Computed values

formula  space group  system  theory  remark  vacuum work function [eV]
Pd2CuSn4(10-11)  R-3m  film 11.0 angstroms in thickness  DFT-PBEsol  -  4.38
LaNiRuGe2(100)  I-4m2  film 8.1 angstroms in thickness  DFT-HSE06  doubtful: the cells may differ in a second way, such as a distortion that only some of them made, so their differences needn't come from the stated change  4.04
Y3Te2Se  I4/mmm  (100) surface, 8.4 Å film  DFT-PBEsol  -  3.21
In3NSb2  I-4m2  (100) surface, 8.4 Å film  DFT (LDA)  -  4.60
Ru4CoAl5(101)  P4/mmm  film 11.6 angstroms in thickness  DFT-PBEsol  -  4.02
MgFe4Rh5  P4/mmm  (110) surface, 8.4 Å film  DFT-r2SCAN  -  4.66
Pd5Au4Ag2(100)  P-1  film 9.5 angstroms in thickness  DFT-r2SCAN  -  5.02
La4YCu5  P4/mmm  (110) surface, 10.0 Å film  r2SCAN+SOC  -  2.84
TaAu5(100)  C2/m  film 17.9 angstroms in thickness  DFT (LDA)  -  4.72
Ca6Mg2O(111)  Fm-3m  film 17.5 angstroms in thickness  mBEEF  -  3.48
ScAuIn  P63/mmc  (11-20) surface, 9.5 Å film  DFT-r2SCAN  -  4.19
Nb2CSSe  -  nanosheet  DFT (LDA)  doubtful  5.27